Calculated properties

DD-r2SCANH run on SiBr3At (Pmn21) finished: calculated minimum direct band gap = 5.872 eV
SCAN+rVV10 run on tetragonal Zr2N2O (#139), +3% biaxial strain in the (100) plane finished: calculated minimum direct band gap = 2.276 eV